DFT results

* RbBi2 (space group Fd-3m), r2SCAN structure: r2SCAN + SOC + Boltzmann transport with a constant mean free path (remark: the same calculation in r2SCAN missed its lab check; without dispersion, so weakly bound layers or chains may lie too far apart) nH(295 K) from the magnitude of the mean Hall coefficient 1.93 ×10²² cm⁻³, Hall mobility at 295 K normalized to a 1 nm mean free path 1.50 cm2/V·s
* gaseous GaH2(NH3), name: amminedihydridogallium: ωB97M-V//ωB97X-D3(BJ) cation energy change on optimisation from the neutral molecule's geometry -1.06 eV
* (111)-oriented CoSi₂ with a bare surface ending in the atomic planes Si, Co, Si, C atom (bonded to 3 H and N; one of 6 alike) of intact adsorbed SiH(NMe2)3, areal coverage of 0.91 per square nanometer: r2SCAN+rVV10 (remark: at best metastable, as a reacted form is lower) C-H bond distance 1.09 angstrom, C-N bond distance 1.50 angstrom, Δz above the uppermost heavy atom of the adsorbate-free surface 2.6 angstrom
* CCO* dissociation to C2* + O* at the (211) surface of iridium: harmonic transition-state theory on rev-vdW-DF2 (remark: this method missed its lab check on barriers) 200 °C forward rate constant, log10(k/s⁻¹) -4.8, 300 °C forward rate constant, log10(k/s⁻¹) -1.8, 400 °C forward rate constant, log10(k/s⁻¹) 0.4, log10(k_rev/s⁻¹) at 300 °C, per site at unit coverages -4.8
* TiN(111) with 1 ML O on the next N sites, H on 1/3 of the O, and adsorbed SiH₂I₂, adsorbed as the whole molecule, 1.08 per square nanometre: vdW-DF2 (remark: not checked against measurements; an idealized termination) electronic adsorption energy ΔE_ads, exothermic negative -0.56 eV
* cubic trinickel silicide (space group Pm3̄m), diffusion of interstitial O, at 1 bar O₂, assuming a dilute solution and no compound formation: r2SCAN + harmonic transition-state theory (remark: not checked against measurements) log10 P (permeability in atoms/m/s, T = 100 °C) -8.4, log10 P (permeability in atoms/m/s, T = 400 °C) 3.3, log10 P (permeability in atoms/m/s, T = 800 °C) 8.9
* two-atom system of uncharged C and Tl in free space, lowest-energy electronic solution found, classical scattering integral over the repulsive part of the pair potential, C impact on Tl at rest, energy as E_lab: scalar-relativistic r2SCAN (remark: not checked against measurements) nuclear stopping cross section per target atom at a projectile energy of 106 eV 32.6 eV Å², nuclear stopping cross section per target atom at a projectile energy of 318 eV 57.7 eV Å², nuclear stopping cross section per target atom at a projectile energy of 1059 eV 96.6 eV Å², nuclear stopping cross section per target atom at a projectile energy of 3176 eV 134 eV Å²
* beta-gallium oxide, O-site P, 3-fold O site (bonded to 2 tetrahedral Ga), q = -1, off-site P, without phonon–carrier scattering, defect density 1e20 cm⁻³: HSE06 (partly with r2SCAN force constants) + T-matrix and Boltzmann transport (remark: the same calculation in r2SCAN missed its lab check on dopants that give free carriers; the defect's scattering is probably a little low) mean defect-induced phonon scattering rate at 1.5 THz 12 ns⁻¹, mean defect-induced phonon scattering rate at 2 THz 82 ns⁻¹, mean defect-induced phonon scattering rate at 3 THz 120 ns⁻¹, mean defect-induced phonon scattering rate at 4 THz 110 ns⁻¹, mean defect-induced phonon scattering rate at 6 THz 97 ns⁻¹
* a 4-atom Ru cluster on monolayer 1T-SnS2, unreacted with the surface: HSE06+D3(BJ)//r2SCAN+rVV10 (remark: the same calculation in r2SCAN+rVV10 missed its lab check; rests on an intact structure that is metastable against reacting with the surface; the program warned about an electronic state; the flat form isn't level) energy of the heaped or upright form less the flat-lying form 2.18 eV
* near-interface Si vacancy at SiO₂ on Si(001) (model 3), 4-fold Si-coordinated site in Si, 3.3 Å away from interface 2, EF = EV(Si), μ from elemental Si: HSE06 (remark: one site in one model; the defect moves or rebonds away from this site; not checked against measurements) formation energy of the defect with charge q = +2 2.68 eV
* fluorosilicate glass (SiOF) with 7% F (modelled as Si36F8O68), one HCl molecule, at one cell's lowest site, centred 3.12 Å from the nearest atom of the undisturbed glass, closest contact H to F 2.01 Å: r2SCAN+rVV10 (remark: not checked against measurements; the glass is a bond-switching model) insertion energy (from the gas phase, negative when bound) -0.48 eV, ZPE correction to E_sol 0.03 eV
* amorphous SiO2 with 4.1 OH per nm², O atom (in a molecule with no bond to the surface; bonded to H and O; donating an H bond to O; one of 2 alike) of intact adsorbed H2O2, coverage 0.69 per nm²: r2SCAN on r2SCAN+rVV10 geometries (remark: one small patch, and a learned potential made the glass; the surface is metastable, as it has a lower form; less sure, as electrons probably drifted into a level that the hole pulls down) Bader charge on O in the core-hole state, including the charge of the hole -0.40 e, adsorbate Bader electron gain in the core-hole state (overstates charge transfer) 0.18
* Cl impurity at the Σ9 (221)[11̄0] symmetric tilt grain boundary in body-centered cubic Mo, areal solute density 1/0.89 nm⁻²: r2SCAN (remark: this method missed its lab check) min E_seg vs. substitutional solute in bulk Mo (E_seg < 0: segregation favored) -2.37 eV
* gas-phase dissociative ionization e⁻ + GaMeI2 → GaMeI⁺ + I + 2 e⁻: ωB97M-V//ωB97X-D3(BJ) (remark: not checked against measurements) thermochemical threshold Eth(0 K) 9.70 eV
* interstitial O in amorphous In-Ga-Zn-O with an In:Ga:Zn atomic ratio of 3:1:2, site relaxing to a peroxide at q = 0, first O: d(O–Zn) = 2.16 Å, d(O–In) = 2.21, 2.40 Å, second O: d(O–In) = 2.12, 2.25 Å, EF = E_CBM, μ_O = ½E(O₂): HSE06 (relaxed in HSE06) (remark: a learned potential made the glass; not checked against measurements, and a related check on crystals missed; one site in one model; includes a lasting rearrangement of the glass) formation energy at charge -1 0.10 eV, formation energy at charge -2 -1.15 eV
* free-standing defect-free H-phase MoS₂ monolayer with one Mo adatom, at 4% biaxial tensile strain: rev-vdW-DF2 on r2SCAN+rVV10 geometries (remark: not checked against measurements; may not be converged; a trap on the path costs more to leave; assumes that the spin changes freely; this method shows no barrier at that structure) permeation barrier across the sheet, referenced to the landing site -0.30 eV